Computed values

HSE06-D3//r²SCAN+rVV10 predicts that Ga(NMe2)3 adsorbed on α-cristobalite SiO2(101) with 4.9 single silanols per nm² (associative (non-dissociative) adsorption at 0.61 nm⁻²) (remark: the same calculation in r2SCAN+rVV10 missed its lab check; counts from the monomer, though the vapour can be largely dimers; at best metastable, as a reacted form is lower in r2SCAN+rVV10) has a ΔE_ads (negative means binding) of -1.40 eV.